formula & space group & theory & result \\
\hline
C$_7$N$_3$Si$_7$Zr$_3$ & P3m1 & PBE & density 4.38 g/cm³; cohesive energy 6.62 eV/atom; states at Fermi level 0.17 per eV per atom \\
O$_6$Si$_2$Ti & Fdd2 & DD-r2SCANH & excess of the least direct gap over the band gap by DD-r2SCANH 0.07 eV \\